DFT-r2SCAN predicts that the Bi_{As} defect in tetragonal CuGa3As2Se2 (space group P-4m2, #115) (1 in 8) has an a-axis lattice constant of 4.017 Å, a cell length c of 11.31 Å, an average of the 4 shortest interatomic distances from the doping site of 2.630 Å and a lattice volume change on a per-atom basis of 2.294 %.